Calculated properties

Calculations on monoclinic Ga6 S2 Se3 [C2/m] with vdW-DF2 yield a near-Fermi-level density of states (DOS, window half-width ≈ 0.4 eV) of 0.331 states/eV per atom.
With rVV10, we obtain for Ti replacing W in 2H-WTe₂ [P6₃/mmc] (5.56% Ti-doped) (remark: doubtful) a total spin magnetic moment of the cell of 0.500 μB and a maximum local spin moment of 0.114 μB.
With r2SCAN meta-GGA, we obtain for Pb replacing Ag in monoclinic Ag2 P1 Rb1 S2 Se2 [C2] (sublattice concentration 1/8) a total spin magnetic moment of the cell of 1 μB and a maximum local spin moment of 0.257 μB.
Calculations on a neutral Ga monovacancy in orthorhombic As3 Ga2 In2 P1 [Fmm2] (32-atom cell, μi = μi(pure element)) with MACE-MPA-0 (machine-learned potential) yield a formation energy E_f of 2.40 eV.
Calculations on Sc4RhPd3 [P4/mmm] with HSE06 hybrid DFT (remark: doubtful: it includes the strain energy of another functional's geometry) yield a heat of formation of -1.09 eV/atom.
Calculations on a sheet of W2Mo3S4Se6 [Cm] (1 layer) with r2SCAN+D3(BJ)-ATM yield a VBM depth below vacuum of 5.66 eV.
With vdW-DF3-opt2, we obtain for the (110) face of tetragonal Ta-Ni-Al compound TaNi₂Al₃ [P4/mmm] (4.0 Å thick layer) an E_vac − EF of 4.61 eV.
Calculations on SrMg2Ag4 [I4/mmm] with DFT (PBEsol) yield a near-Fermi-level density of states (DOS, window half-width ≈ 0.4 eV) of 0.365 states/eV per atom.